First-principles data

In2Ga3Al2P7 (space group R3m) | PBEsol | effective mass of electrons 0.13 m₀
Ca1 Mg7 O8 (space group P3m1, No. 156) | PBEsol | effective mass of electrons 0.34 m₀
O4 Sc1 Ta1 (space group I$\bar{4}$m2, No. 119) | TASK (remark: doubtful) | effective mass of electrons 0.55 m₀
Ag1 C2 Na1 (space group P4/mmm, No. 123) | TPSS | effective mass of electrons 0.38 m₀
Br3 Cd1 I3 Sn2 (space group Cm, No. 8) | HSE06 | effective mass of electrons 0.42 m₀
F1 Nb1 O3 Rb2 (space group I4mm, No. 107) | LDA (remark: doubtful) | effective mass of electrons 0.42 m₀
CsTaAs2 (space group I-42d) | TASK | effective mass of electrons 0.32 m₀
Ga1 Na1 O8 Se2 (space group C2/m, No. 12) | HLE16 | effective mass of electrons 0.78 m₀
ZrSnTe4 (space group I-4) | r²SCAN | effective mass of electrons 0.62 m₀
alpha-Li$_2$O, +4.5% uniaxial strain along [111] | LDA | effective mass of electrons 0.50 m₀
Al1 Au1 Te2 (space group R$\bar{3}$m, No. 166) | AM05 (remark: doubtful) | effective mass of electrons 0.28 m₀
Cs3 Hg1 Rb3 Te3 Zn2 (space group Imm2, No. 44) | r²SCAN (remark: doubtful) | effective mass of electrons 0.38 m₀
CdZn5S4Se2 (space group P3m1) | PBEsol | effective mass of electrons 0.13 m₀
Cl1 I1 Rb2 (space group Amm2, No. 38) | HSEsol | effective mass of electrons 0.37 m₀
CsLi2Sb (space group Pmmn) | LDA | effective mass of electrons 0.22 m₀
Ga1 I1 Se1 (space group P2$_1$/m, No. 11) | r2SCAN+D3(BJ) | effective mass of electrons 0.39 m₀
As2 Br2 O6 Ti1 (space group P$\bar{3}$, No. 147) | SCAN+rVV10 | effective mass of electrons 0.95 m₀
As1 In1 O4 (space group I$\bar{4}$, No. 82) | MGGAC | effective mass of electrons 0.52 m₀
Cs2 Li1 Na1 Se1 Te1 (space group I2$_1$2$_1$2$_1$, No. 24) | r²SCAN | effective mass of electrons 0.27 m₀
GaTaO4 (space group Cmmm) | mBJ | effective mass of electrons 0.88 m₀
K1 Rb1 Te1 (space group P4/nmm, No. 129) | r²SCAN | effective mass of electrons 0.28 m₀
K1 Na3 S4 Ti1 (space group P$\bar{4}$3m, No. 215) | PBEsol (remark: doubtful) | effective mass of electrons 2.25 m₀
In2 Mg2 S2 Se3 (space group P$\bar{3}$m1, No. 164) | r2SCAN+D3(BJ)-ATM | effective mass of electrons 0.17 m₀
Al2 Ca1 O8 Si2 (space group P$\bar{3}$, No. 147) | MS2 | effective mass of electrons 0.46 m₀